DFT results

tetragonal SnPd2BaSb (P4/nmm, no. 129) / r2SCAN / L* value 79 / redness (a*) 0.00 / b* (CIELAB color) 38 / C* (CIELAB color) 38
TiVIr2 (Cmcm) / r2SCAN / elastic tensor component C11 411 GPa / elastic tensor component C12 191 GPa / elastic tensor component C13 182 GPa / elastic tensor component C22 371 GPa / elastic tensor component C23 195 GPa / elastic tensor component C33 361 GPa
tetragonal GaNi6As (P4/mmm, no. 123) / r2SCAN / 4s orbital population per As atom (occupied states) 1.7 / As 4s-band center vs. EF (occupied states) -12.62 eV / 4p orbital population per As atom (occupied states) 3.6 / As 4p-band center vs. EF (occupied states) -5.82 eV
tetragonal NpCeO2Te (I4mm, no. 107) / r2SCAN / E_hull 1 meV atom⁻¹ / atomization energy per atom 6.33 eV atom⁻¹ / ρ 8.40 g/cm3 / formation energy E_f calculated with spin–orbit coupling (SOC) -3.057 eV atom⁻¹
monoclinic ZrPu2Tl3S6 (C2/m, no. 12) / r²SCAN+rVV10 / plasma energy 0.67 eV / root-mean-square Fermi velocity 1.03 ×10⁵ m/s / electrical resistivity times electron MFP 127 ×10⁻¹⁶ Ω m² / plasma frequency along the direction where it is lowest 0.26 eV / max. plasma freq. 0.98 eV / resistivity × MFP along the best axis 64.1 ×10⁻¹⁶ Ω m²
monoclinic GaNa2RbI4 (P2/m, no. 10) / r²SCAN+rVV10 shifted to the HSE06 gap / real part of the refractive index at 589 nm with the electric field 7° off the a axis 2.06 / index of refraction for b-polarized light (589 nm) 2.07 / index of refraction at 589 nm almost perpendicular to the ab-plane 2.12
rhombohedral AuAgF2 (R-3m, no. 166) / r2SCAN / elastic tensor component C11 53.3 GPa / elastic tensor component C12 43.7 GPa / elastic tensor component C13 78.6 GPa / elastic tensor component C33 270 GPa / elastic tensor component C44 0.0 GPa / elastic tensor component C14 -0.3 GPa
tetragonal IrIn2O6 (P4_2/mnm, no. 136) / r²SCAN shifted to the HSE06 gap / refractive index in the long-wavelength limit 2.85 / clamped-ion dielectric permittivity ε(∞) 8.11 / index of refraction at 589 nm 2.15 / zero-frequency electronic birefringence Δn(0) 0.043 / optical anisotropy Δn (589 nm) 0.224 / energy at which direct absorption first reaches 1 per micrometre 1.42 eV
C15H15NO4 (P-1) / r²SCAN+rVV10 / mean atomic volume 8.9 Å³/atom
orthorhombic NbRbSe3 (Cmc2_1, no. 36) / r²SCAN+rVV10 / rubidium electric field gradient (Vzz) 1.79 ×10²¹ V/m² / EFG asymmetry (Rb) 0.25 / absolute value of the nuclear quadrupole coupling constant of rubidium 5.77 MHz / highest NQR transition frequency for Rb 2.92 MHz / niobium electric field gradient (Vzz) -6.94 ×10²¹ V/m² / EFG asymmetry (Nb) 0.23
hexagonal Rh4LaB (P6/mmm, no. 191) / r2SCAN / dNN(Rh–B) 2.17 Å / shortest Rh–Rh distance 2.70 Å / dNN(La–Rh) 3.09 Å
monoclinic YSmNa2Te4 (P2/m, no. 10) / r²SCAN+rVV10 / energy separation between the two highest valence bands 0.00 eV